DFT results

PBEsol on HSE06 geometries gives the Ge_Al–Ga_Al complex in wurtzite AlN [P6₃mc, hexagonal] (charge 0, spin 1/2, about Cs symmetry, nucleus: Al with 4 N at 1.86 to 1.90 Å, 3.16 Å from the atom with the most spin, mean of 2 alike) (remark: this charge is never the stable one) a quadrupole coupling eQVzz/h of ²⁷Al of 1.94 MHz and a net spin on the atom (in its Voronoi cell) of 0.010 electrons.